Computed values

r²SCAN+rVV10 on rescaled rev-vdW-DF2 geometries run on Al(111) slab with a single Nb-for-Al substitution at 4.7 Å depth (remark: the same calculation in rev-vdW-DF2 missed its lab check on pure metals) finished: E_sub (Nb replacing Al, solid Nb and Al as references) = -1.27 eV
DFT (r2SCAN) run on amorphous InZnO_x (In/Zn = 1/3), In atom (bonded to 6 O; 3.87 Å from the defect) at interstitial H (charge -1; as a hydroxyl; nearest metals Zn at 2.5 Å, Zn at 2.6 Å, Zn at 2.7 Å, Zn at 2.7 Å and Zn at 2.8 Å) (remark: not checked against measurements; a learned potential made the glass; it may ionize in a larger cell; metals trap two of the electrons, and in HSE06 such forms are almost never as stable as charge +1; includes a lasting rearrangement of the glass; without the cell's charged background, about 0.2 eV higher per unit of positive charge; with the core hole its sign may differ) finished: In 1s binding energy shift in the initial-state approximation, relative to the In mean in the pristine film = -0.66 eV, initial-state In 1s core-level binding energy shift relative to the same atom in the defect-free structure = 0.04 eV